Computed values

LAK on r2SCAN geometries run on amorphous In-Zn oxide (In:Zn = 1:3), O atom (bonded to 2 In and 2 Zn; 3.07 Å from the defect) at an O vacancy (charge +2; the missing O was bonded to 2 In and 2 Zn; nearest metals In at 2.1 Å, Zn at 2.6 Å, Zn at 2.6 Å, In at 2.7 Å and Zn at 3.2 Å) (remark: such values missed their lab check; a learned potential made the glass; includes a lasting rearrangement of the glass) finished: ¹⁷O quadrupolar coupling constant C_Q = 1.08 MHz
r²SCAN run on Si3Ge (P-4m2) with As on 3.12% of the Ge sites (3.8×10²⁰ cm⁻³), ordered alloy, periodic array of neutral dopants, at the undoped r2SCAN lattice, no spin-orbit coupling (remark: the same calculation in HSE06 missed its lab check; the sampled k-points may miss some valleys) finished: Drude effective mass of the pure host with as many conduction electrons on a homogeneous positive background = 0.432 mₑ, Drude plasma frequency of the pristine host with the same electron concentration and a uniform compensating background = 1.10 eV
rev-vdW-DF2 run on cyclo[CH2CH2CH2CHCHCH] surface species on ruthenium (10-15) (remark: this method missed its lab check) finished: ΔEf [CH4(g)/H2(g) reference] = 3.34 eV
PBE0-D3(BJ) run on the gas-phase reaction SnCl4(NMe3) → SnCl4 + NMe3 (remark: not checked against measurements) finished: BDE at 298 K = 74.1 kJ mol⁻¹, ΔS of reaction at T = 298 K and p = 1 bar = 172 J/(mol K)
r2SCAN ΔSCF on r2SCAN+rVV10 geometries run on CoSi2(111) (bare, Si-Co-Si termination), surface Si atom (bonded to 3 Co and 2 Si, and to Cl and Mo of the adsorbate; 0.1 Å above the adsorbate-free surface's top heavy atom) beside reacted MoCl5 (split into Cl3Mo (on Co and Si), Cl (on Co and Si) and Cl (on Si)), surface coverage 0.91 nm⁻² (remark: its lab check passed, but had no case like this; other products may be lower) finished: Si 2p3/2 core-level binding energy relative to EF (calibrated against one experimental peak) = 99.69 eV, ΔEB(Si 2p3/2) relative to the substrate line = 0.30 eV, Si 2p3/2 CLS in the initial-state approximation, relative to the substrate peak = 0.23 eV, final-state (screening) contribution to the Si 2p3/2 binding energy shift from the substrate line = 0.07 eV
ωB97M-V//ωB97X-D3(BJ) run on the gas-phase oxidative addition Rh(C2H4)Cp + NH3 → RhH(C2H4)(NH2)Cp (remark: this method missed its lab check on transition metals' reaction enthalpies) finished: enthalpy change of the reaction at 298 K = -4.8 kJ mol⁻¹, reaction Gibbs free energy (T = 100 °C, p = 1 bar) = 51.8 kJ mol⁻¹, reaction Gibbs free energy (T = 200 °C, p = 1 bar) = 67.0 kJ mol⁻¹, reaction Gibbs free energy (T = 300 °C, p = 1 bar) = 81.9 kJ mol⁻¹, reaction Gibbs free energy (T = 400 °C, p = 1 bar) = 96.6 kJ mol⁻¹
PBEsol + Landauer transport run on S_Ru at the Σ5(310)[001] STGB in RuAl (CsCl structure), 1.18 solute atoms/nm² (remark: the same calculation in r2SCAN missed its lab check on pure metals' clean boundaries; may not be converged) finished: change in specific resistance relative to the clean grain boundary = -0.25 fΩ m², specific resistance (resistance × area) = 2.00 fΩ m², average electron reflection coefficient = 72.4 %, area-normalised Landauer conductance, G/A = 0.3622 ×10¹⁵ S/m²
PBEsol ΔSCF on r2SCAN+rVV10 geometries run on Ir(111), with a quarter layer of O in fcc hollows (2×2), Si atom (in C4H12NSi; bonded to N and 2 C, and to O of the surface) of reacted SiMe3(NMe2) (split into C4H12NSi (on Ir and O) and CH3 (on O)), coverage 0.98 per nm² (remark: not checked against measurements; other products may be lower) finished: core-level Si 2p3/2 binding-energy shift (relative to Si bonded to N and 3 C in gaseous SiMe3(NMe2), after adding the adsorbate-free surface's work function) = 1.45 eV
r2SCAN-D4/SMD//B3LYP-D4 with no outer waters run on aqueous conversion of [Ru(C6H5O7)(H2O)3] (octahedral, doublet, ligand bound by 1 alcohol O and 2 carboxyl O, protonated at carboxyl O) to [Ru(C6H6O7)(OH)(H2O)3] (octahedral, doublet, ligand bound by 1 alcohol O and 1 carboxyl O, protonated at carboxyl O ×2), balanced by liquid water; ligand, in any protonation state: citrate (remark: not checked against measurements) finished: standard ΔG at 25 °C = 25.7 kJ mol⁻¹
r2SCAN ΔSCF on r2SCAN+rVV10 geometries run on OH-terminated α-cristobalite SiO2(101) bearing 4.9 single Si–OH groups per square nanometer, C atom (in C8H13HfO; bonded to H, 2 C and Hf; one of 4 alike) of the adsorbed product of the step O-H* + Hf(MeCp)2Me(OMe) → O-Hf(MeCp)Me(OMe)* + MeCpH, surface coverage 0.61 nm⁻² (remark: its lab check passed, but had no case like this; the product may have lower forms) finished: EB(C 1s) (adsorbate-free surface E_vac = 0, calibrated to one experimental line) = 290.05 eV
RPBE//rev-vdW-DF2 run on the reaction MoH2Cp2* → MoHCp2* + H* on Mo(111) (remark: it probably has a faster way to split) finished: barrier height from the adsorbed reactant to the transition state = 0.13 eV, transition-state level on the energy profile, with the gas-phase reactant as zero = -1.28 eV
r2SCAN+rVV10//rev-vdW-DF2 run on dissociation of Al(N(CH3)2)Cl2* into AlCl2* and N(CH3)2* on Al-terminated Al3Ta(110) (remark: the same calculation in rev-vdW-DF2 missed its lab check) finished: barrier height from the adsorbed reactant to the transition state = 1.24 eV, transition-state level on the energy profile, with the gas-phase reactant as zero = -1.67 eV